Calculated properties

gallium arsenide (GaAs), pair made of a Ga-on-As antisite and C incorporated on the As sublattice (Ga_{As}–C_{As}), charge +1, atom: C with 4 Ga at 2.00 to 2.05 Å, part of the defect; r²SCAN ΔSCF (remark: such values missed their lab check; the ground state's spin is unsure; one k-point can split like atoms by about 0.3 eV); ΔEB(C 1s) relative to C_As (q = -1): 0.33 eV; initial-state C 1s binding-energy shift with respect to the C_As defect with charge -1: 0.36 eV; final-state component of the C 1s CLS (vs. C_As with q = -1): -0.03 eV
gas-phase protolysis TaCp(CO)4 + HCl → TaCl(CO)4 + CpH; ωB97X-D3(BJ); ΔSr(T = 298 K, P = 1 bar): 25.9 J/(mol K); zero-point energy difference (products minus reactants): 7.1 kJ/mol
β-Si3N4(0001) with NH2 at 6.0 × 10¹⁴ cm⁻² and NH at 6.0 × 10¹⁴ cm⁻², reaction N-H* + SiMe(OMe)3 → N-SiMe(OMe)2* + MeOH (first ligand exchange), A_cell = 1.50 nm²; HSE06-D3(BJ)//r²SCAN+rVV10; lowest unoccupied energy level of the product slab with respect to vacuum, without any gaseous by-product: -0.69 eV
silicon (Si), pair made of a vanadium interstitial and a substitutional Au dopant, charge 0, spin 1, about C3v symmetry, nucleus: V with 9 Si at 2.46 to 2.75 Å and 1 Au at 2.58 Å, part of the defect and with the most spin; HSE06 (remark: not checked against measurements); quadrupole coupling constant e²qQ/h for ⁵¹V: -1.12 MHz; asymmetry parameter of the electric-field-gradient (EFG) tensor: 0.00
zinc-blende InP in F-43m, Si on P's site, charge 0, spin 1/2, about Cs symmetry, nucleus: In with 4 P at 2.56 to 2.57 Å, 6.47 Å from the atom with the most spin, mean of 2 alike; HSE06 (remark: sensitive to the k-mesh); local spin population from Voronoi analysis: 0.009 electrons; s contribution to the site's PAW-sphere spin magnetisation: -0.001 electrons; Np↑ − Np↓ in the atom's PAW sphere: 0.011 electrons; Nd↑ − Nd↓ in the atom's PAW sphere: 0.004 electrons
α-aluminum oxide, pair made of an O monovacancy and N incorporated on the O sublattice (V_{O}–N_{O}), spin-polarized, total moment 0 μB at charge state +3 and 1 μB at charge state +2, not the lowest-energy structure but a metastable one at charge state +3; DD-r²SCAN (remark: a lower electronic state was found; such values missed their lab check); E(q = +3, Req of q = +2) − E(q = +3, Req of q = +3): 2.39 eV; E(q = +2, Req of q = +3) − E(q = +2, Req of q = +2): 4.87 eV
TiN in Fm-3m, randomly placed S atoms on N sites, 2.9 per 100 lattice sites, or 6% of the N sites; PBEsol; calculated density: 5.42 g/cm3; volumetric strain with respect to the ideal crystal with an equal number of sites (error bar of at least 0.5 percentage points): 3.3 %
reaction Al(EtCp)Cl2* → AlCl2* + (EtCp)* on Al-terminated Ni2Al3(10-11); rev-vdW-DF2; stretched Al-C bond length in the TS geometry (bond breaking): 2.48 angstrom; imaginary frequency of the transition state (magnitude, rigid slab): 85 cm-1; Bader charge on the adsorbate in the transition state (net): -2.64 e; ZPVE correction to the forward barrier height: -0.06 eV
In on the P site near the interface of Al2O3 on In-terminated InP(001), 7.8 Å into the InP from interface 2, the lower cation-terminated (001) face of InP against Al2O3, at a site bonded to 4 In; r2SCAN (remark: one site in one model; shallow levels aren't counted); most stable defect charge state with the Fermi energy at the valence-band maximum of InP: 2 e; stable charge state at the CBM of InP: -1 e
wurtzite GaN in P63mc, S on N's site next to a vacancy of N, net spin 1 μB at charge +1 and 0 μB at charge 0; DD-r²SCAN (remark: such values missed their lab check); vertical photoluminescence energy for electron capture at charge +1: 0.17 eV; vertical photoionisation energy for electron release from charge state 0: 1.64 eV; Eem for hole capture at q = 0 (vertical, if radiative): 2.05 eV; E_abs for hole photoemission to the valence band from q = +1 (vertical): 3.52 eV
excess Fe atom dissolved in methylated organosilicate (SiCOH), one –CH3 per Si, defect charge -1, EF at mid-gap, mean over cells (lowest-energy site in each); HSE06 on r²SCAN geometries (remark: not checked against measurements; the glass is a bond-switching model); solution energy with a gas-phase Fe atom as reference: 1.56 eV
wurtzite AlN in P63mc, B on Al's site next to Mg on Al's site, charge 0, spin 1/2, about Cs symmetry, nucleus: Al with 4 N at 1.89 to 1.90 Å, 4.6 Å from the atom with the most spin, mean of 2 alike; r²SCAN on HSE06 geometries (remark: the isotropic part lacks core polarization); isotropic hyperfine parameter a for ²⁷Al: 4.38 MHz; ²⁷Al anisotropic hyperfine constant b (A∥ = a + 2b): 1.25 MHz
a-InGaZnO4 model prepared by cooling at 3 K/ps, O atom (neighbours Ga at 1.82 Å (which has 4 O), Ga at 2.07 Å (4 O), In at 2.12 Å (6 O); 3.53 Å from the defect) at an O vacancy holding one H (charge -1; as H on metal; the missing O was bonded to 1 In, 1 Ga and 2 Zn; nearest metals Zn at 1.3 Å, Ga at 1.9 Å, Zn at 1.9 Å, In at 2.6 Å and Ga at 3.2 Å); LAK on r²SCAN geometries (remark: such values missed their lab check; a learned potential made the glass; it may ionize in a larger cell; metals trap two of the electrons, and in HSE06 such forms are almost never as stable as charge +1); nuclear quadrupole coupling constant C_Q of ¹⁷O: 1.58 MHz; EFG tensor asymmetry: 0.11
orthorhombic MgZnO2 in Pmc21, orthorhombic, Li incorporated on the Zn sublattice (Li_{Zn}), ordered phase of the alloy; r2SCAN; nearest-neighbor Li-O distance (charge state 0): 1.91 angstrom; Li off-site displacement, q = 0: 0.19 angstrom
amorphous SiO2 surface with an OH density of 4.1 nm⁻², reaction O-H* + O-Cu(hfac)* → (O)2Cu* + Hhfac (later ligand exchange; following O-H* + Cu(hfac)2 → O-Cu(hfac)* + Hhfac; the grafted Cu is bonded to one O and one OH of the surface), in-plane supercell area 1.45 nm²; RPBE//r²SCAN+rVV10 (remark: r2SCAN+rVV10 missed its lab check on barriers; a higher saddle may lie on the way; a lower path may exist; may be largely strain; one patch of a glass that a learned potential made); Ea: 1.60 eV; reverse barrier height with respect to the products in their adsorbed state: 0.07 eV; overall kinetic barrier for reaction and desorption (largest cumulative climb between any state and a later one): 1.60 eV
substrate-free Hf0.5Zr0.5O2 film 8 cation layers thick, cut parallel to the (110) plane of the monoclinic P21/c crystal, cations ordered in alternating Hf and Zr planes, 1 HCl per surface, in-plane cell area 38 Å²; one-shot HSE06 on r²SCAN+rVV10 orbitals and geometries (remark: not checked against measurements; sensitive to the arrangement of H; the k-mesh can miss a band edge); EA (bulk band edge, higher-vacuum-level surface): 3.44 eV; E_vac − E_CBM(bulk) at the face with the lower vacuum level: 3.32 eV
zircon-type hafnium silicate, pair made of a Si-on-Hf antisite and N incorporated on the O sublattice (Si_{Hf}–N_{O}), charge 0, spin 1/2, about Cs symmetry, nucleus: N with 2 Si at 1.78 to 1.93 Å and 1 Hf at 2.41 Å, part of the defect and with the most spin; r²SCAN on HSE06 geometries; ¹⁴N quadrupole coupling constant e²qQ/h: 4.75 MHz; local spin population from Voronoi analysis: 0.880 electrons
bixbyite indium(III) oxide in Ia-3, cubic, Tc incorporated on the In sublattice (Tc_{In}), charge +2, spin 1, on the In site with 6 O at a mean 2.19 Å, about C2 symmetry, nucleus: In with 6 O at 2.15 to 2.34 Å, 3.4 Å from the atom with the most spin, mean of 2 alike; PBEsol on HSE06 geometries; ¹¹⁵In nuclear quadrupole coupling constant: 191 MHz; local spin population from Voronoi analysis: 0.013 electrons
MoH2(EtCp)2 adsorbed on Mo(110) precovered with 9.1 O per nm², 1.75 nm² cell; r²SCAN+rVV10//rev-vdW-DF2 (remark: the same calculation in rev-vdW-DF2 missed its lab check on clean surfaces; an adsorbate's ring lies on the surface, and has nearly left its metal; it may split as it lands); adsorption energy relative to that on the clean surface (positive = destabilized): 1.27 eV
additional Cl atom in a-TaC, averaged over supercells, no ZPE correction; RPBE on rescaled r²SCAN geometries (remark: not checked against measurements; an unconverged hop may be higher; leaves out a cell with no converged saddle; for H in metallic glasses such barriers are mostly above the measured ones; a learned potential made the glass); Ea,perm (per atom, vs. Cl2 gas): 4.42 eV
amorphous In-Zn oxide (In:Zn = 1:1), O atom (bonded to 2 In and 2 Zn; 3.53 Å from the defect) at an O vacancy with one H 3.6 Å away (charge -1; as H on metal; the missing O was bonded to 1 In and 3 Zn; the metals nearest to the vacant site are In at 2.0 Å, Zn at 2.1 Å, In at 2.4 Å, In at 2.6 Å and Zn at 3.1 Å); HSE06 on r²SCAN geometries (remark: such values missed their lab check; a learned potential made the glass; it may ionize in a larger cell; metals trap two of the electrons, and in HSE06 such forms are almost never as stable as charge +1); nuclear quadrupole coupling constant C_Q of ¹⁷O: 2.18 MHz
the product complex of the gas-phase silylation InCl3 + Si2Cl6 → In(SiCl3)Cl2 + SiCl4, singlet; PW6B95-D3(BJ)//ωB97X-D3(BJ) (remark: not checked against measurements); H(298 K) − ΣH(free reactants, 298 K): -53.8 kJ/mol
the reaction AlH(CH3)2* → Al(CH3)2* + H* on Al/Ir-terminated IrAl(110) precovered with 15.6 Ir per nm², 1.02 nm² cell; RPBE//rev-vdW-DF2 (remark: an adsorbed state may be short-lived); reverse reaction barrier with respect to separately adsorbed products: 0.51 eV
a shorted capacitor of tetragonal (P4mm) BaTiO3 (001) between Ru(0001) electrodes, 11 cation planes thick, ending in BaO, hcp Ru strained to fit the film, single domain; TASK on r²SCAN+rVV10 geometries (remark: the same calculation in r2SCAN+rVV10 missed its lab check; an interface reacted; includes any change in the interface's bonding); change in the interfacial barrier EC − EF on ferroelectric switching (P away from minus toward the electrode): -0.13 eV
non-crystalline In–Ga–Zn oxide with [In]:[Ga]:[Zn] = 4:1:1, O atom (bonded to 4 In; 3.16 Å from the defect) at an O vacancy holding one H (charge +1; as H on metal; the missing O was bonded to 3 In; nearest metals In at 2.1 Å, In at 2.2 Å, In at 2.2 Å, In at 3.0 Å and In at 3.5 Å); HSE06 on r²SCAN geometries (remark: such values missed their lab check; a learned potential made the glass); nuclear quadrupole coupling constant C_Q of ¹⁷O: 1.56 MHz
aqueous-phase oxidation of SiH(GeH3)2-GeH3 (a cluster representing SiGe) at the Si-Ge bond by the ClO⁻ ion, multistep oxidation in 1 M etchant with 3 extra explicit solvent waters; r²SCAN-D4/SMD//B3LYP-D4 (remark: this method missed its lab check; only the oxidant's O transfer was searched, and its Cl transfer may be much faster; ωB97M-V's barriers for Ge and SiGe are far above those from measured etch rates); activation free energy at 25 °C (largest rise from the reactants or any earlier minimum): 45.5 kJ/mol; common logarithm of the transition-state theory (TST) rate per bond per second in 1 molar etchant at 25 °C: 4.8
clean α-MoO3(010) surface, ligand transfer O* + GeF4 → O-GeF3* + F*, which hands F to a top Mo atom (originally bonded to 6 O), 1.29 nm² slab cell; transition-state theory on HSE06-D3(BJ)//r²SCAN+rVV10 (remark: not checked against measurements; the slab may be too thin); log10(rate/s⁻¹) per free site, from the gas at 1 Torr and 150 °C: -7.8; log10(rate/s⁻¹) per free site, from the gas at 1 Torr and 250 °C: -6.1; log10(rate/s⁻¹) per free site, from the gas at 1 Torr and 350 °C: -5.0; log10 of the rate constant (s⁻¹) from the adsorbed state at 150 °C: 0.5; log10 of the rate constant (s⁻¹) from the adsorbed state at 250 °C: 2.6; log10 of the rate constant (s⁻¹) from the adsorbed state at 350 °C: 4.0
the reaction Pt(CH2CHCH2)2* → Pt(CH2CHCH2)* + CH2CHCH2* on Pt(111); optB88-vdW//rev-vdW-DF2 (remark: the same calculation in rev-vdW-DF2 missed its lab check); ETS − EIS, with the adsorbed reactant as initial state: 0.53 eV; transition-state energy referenced to the vapor-phase reactant: -2.76 eV
(001)-oriented polar orthorhombic ZrO2 (space group Pca2_1) between short-circuited (110)-oriented platinum electrodes, 8 cation planes thick, fcc Pt strained to fit the film, abrupt single-domain model, polarization counted from cubic fluorite, polarized from bottom to top, with one O moved from the film's outermost layer into the electrode at the bottom interface, one per 80 Å², neutral cell; RPBE on r²SCAN+rVV10 geometries (remark: the same calculation in r2SCAN+rVV10 missed its lab check; the electrode is strained by up to 5.3%; an electrode reconstructed; the defect may be spread over several sites); energy cost of moving the O atom from the film into the electrode: 2.81 eV
reaction [Fe(C6H4O2)(H2O)4] + C6H4O2²⁻ ⇌ [Fe(C6H4O2)2]²⁻ + 4 H2O in aqueous solution, ligand, in any protonation state: catecholate; ωB97M-V/SMD//B3LYP-D4 with no outer waters (remark: this method missed its lab check; the method's mean absolute error on like measurements is 9.3 log units); log10 of the complex formation constant at 25 °C: 20.0; standard reaction free energy ΔG° at 25 °C: -114.3 kJ/mol
tetragonal tantalum arsenide (TaAs) in I41md, tetragonal, free-standing (001) slab, 0.59 nm thick,, 4-atomic-layer slab, asymmetric termination, ordered F adsorption on the Ta-terminated top side at a coverage of 8.4 × 10¹⁴ atoms/cm²; r2SCAN (remark: not checked against measurements; for the clean film: magnetic here, unlike the bulk, perhaps spuriously); surface binding energy per adsorbed F atom with respect to ½ F2 (negative if favourable, not ZPE-corrected): -5.16 eV
deprotonation of [WO2(C2H4O2)2(OH)2] to [WO2(C2H3O2)2(OH)(H2O)]⁻ and H⁺ in aqueous solution, ligand, in any protonation state: acetate; ωB97M-V/SMD//B3LYP-D4 with 12 explicit outer waters (remark: this method missed its lab check; the method's mean absolute error on like measurements is 1.6 log units); pK_a at 25 °C: -0.9; standard reaction free energy ΔG° at 25 °C: -5.1 kJ/mol